First-principles data

At the HSE06 level, monoclinic Ca₂MgTeO₆ (C2/m) shows a D_calc of 4.656 g/cm^3, an avg. NN distance rNN of 2.006 Å, a lattice parameter along the a axis of 9.479 Å, a unit cell dimension b of 5.489 Å, a c of 5.495 Å and a ∠(a, c) of the conventional cell of 125.1 °.